HSE06-D3(BJ)//r²SCAN+rVV10 gives the etch step (*O)2SiF2 + NH3(g) → (*O)SiF2(NH2) + *OH (NH3 breaking the Si-O back bond) on α-quartz SiO2(0001) with 9.7 geminal silanols per nm² (1.44 nm² cell) (remark: r2SCAN+rVV10 missed its lab check on barriers; a higher saddle may lie on the way) an E$_a$ (from the adsorbed state) of 1.74 eV, an E(TS) − E(separated reactants) of 0.95 eV and an E$_a$ (reverse) of 0.38 eV. LAK on r²SCAN geometries predicts that an O atom (bonded to 1 In, 1 Ga and 2 Zn at 1.83 to 2.32 Å) in amorphous InGaZnO4 (defect-free, quenched sample 4) (remark: such values missed their lab check; a learned potential made the glass) has a nuclear quadrupole coupling constant C_Q of ¹⁷O of -2.56 MHz.